Computed values

1. TiBaF6 (space group R-3m, #166): r2SCAN shifted to the HSE06 gap n(E ⊥ c) at 589 nm 1.60, RI at 589 nm (along c) 1.62
2. LaTiOsO6 (space group P312): DFT-r2SCAN average osmium spin moment with its induced spin polarisation included 3 Bohr magnetons